First-principles data

1. gallium nitride, Au_i, charge 0, spin 1/2, about C1 symmetry, nucleus: Ga with 4 N at 1.93 to 1.96 Å, 3.46 Å from the atom with the most spin: PBEsol on HSE06 geometries ⁶⁹Ga quadrupole coupling constant 8.33 MHz, N↑ − N↓ in the atom's Voronoi cell 0.013 electrons